Simulation summary

| Compound | Symmetry | Functional | Remark | Energy relative to the composition-weighted average of NaF and NaBr in their Fm-3m forms [meV per atom] |
|---|---|---|---|---|
| Na4BrF3 | Pm-3m | r2SCAN meta-GGA | doubtful: the cell and its end members may not have kept one structure | 226.0 |